{"compound": "InAu5Ag6", "space_group": "Immm", "method": "DFT (r2SCAN)", "colour CIELAB (L*)": 92, "colour CIELAB (a*)": 0.00, "colour CIELAB (b*)": 12, "colour CIELAB (C*)": 12}
{"compound": "Mn6C2N", "space_group": "P-31m", "method": "DFT (r2SCAN)", "colour CIELAB (L*)": 77, "colour CIELAB (a*)": 1, "colour CIELAB (b*)": 2, "colour CIELAB (C*)": 3}
{"compound": "GaRhSr", "space_group": "P4/nmm", "method": "DFT (r2SCAN)", "colour CIELAB (L*)": 75, "colour CIELAB (a*)": 8, "colour CIELAB (b*)": 4, "colour CIELAB (C*)": 8}
{"compound": "Ga8Rh3Sr3", "space_group": "Immm", "method": "DFT (r2SCAN)", "colour CIELAB (L*)": 78, "colour CIELAB (a*)": -2, "colour CIELAB (b*)": 5, "colour CIELAB (C*)": 5}
{"compound": "Al6Mo", "space_group": "Cmcm", "method": "DFT (r2SCAN)", "colour CIELAB (L*)": 78, "colour CIELAB (a*)": 1, "colour CIELAB (b*)": -2, "colour CIELAB (C*)": 2}
{"compound": "Sc2CuGa3", "space_group": "Pmm2", "method": "DFT (r2SCAN)", "colour CIELAB (L*)": 76, "colour CIELAB (a*)": 1, "colour CIELAB (b*)": 6, "colour CIELAB (C*)": 6}
{"compound": "Cu2LiGe", "space_group": "Fm-3m", "method": "DFT (r2SCAN)", "colour CIELAB (L*)": 59, "colour CIELAB (a*)": 49, "colour CIELAB (b*)": -17, "colour CIELAB (C*)": 52}
{"compound": "ZrAsSe", "space_group": "P4/nmm", "method": "DFT (r2SCAN)", "colour CIELAB (L*)": 70, "colour CIELAB (a*)": 1, "colour CIELAB (b*)": -3, "colour CIELAB (C*)": 4}
{"compound": "Zn10MgSr", "space_group": "Pmmm", "method": "DFT (r2SCAN)", "colour CIELAB (L*)": 86, "colour CIELAB (a*)": -1, "colour CIELAB (b*)": -3, "colour CIELAB (C*)": 3}
{"compound": "Sn2Mg", "space_group": "R-3m", "method": "DFT (r2SCAN)", "colour CIELAB (L*)": 86, "colour CIELAB (a*)": -2, "colour CIELAB (b*)": 2, "colour CIELAB (C*)": 3}
{"compound": "IrRhMg4Ge2", "space_group": "P-6m2", "method": "DFT (r2SCAN)", "colour CIELAB (L*)": 78, "colour CIELAB (a*)": -2, "colour CIELAB (b*)": 4, "colour CIELAB (C*)": 4}
{"compound": "NiCoY2Si4", "space_group": "Amm2", "method": "DFT (r2SCAN)", "colour CIELAB (L*)": 74, "colour CIELAB (a*)": -1, "colour CIELAB (b*)": 3, "colour CIELAB (C*)": 3}
{"compound": "RhBaPF", "space_group": "P4/nmm", "method": "DFT (r2SCAN)", "colour CIELAB (L*)": 65, "colour CIELAB (a*)": -8, "colour CIELAB (b*)": 9, "colour CIELAB (C*)": 12}
{"compound": "YbO", "space_group": "Fm-3m", "method": "DFT (r2SCAN)", "colour CIELAB (L*)": 62, "colour CIELAB (a*)": 3, "colour CIELAB (b*)": 7, "colour CIELAB (C*)": 8}
{"compound": "GaMnCr", "space_group": "I4mm", "method": "DFT (r2SCAN)", "colour CIELAB (L*)": 77, "colour CIELAB (a*)": -4, "colour CIELAB (b*)": 5, "colour CIELAB (C*)": 6}
{"compound": "ordered Ta0.5Nb0.5Fe", "space_group": "P4/mmm", "method": "DFT (r2SCAN)", "colour CIELAB (L*)": 78, "colour CIELAB (a*)": 1, "colour CIELAB (b*)": -1, "colour CIELAB (C*)": 1}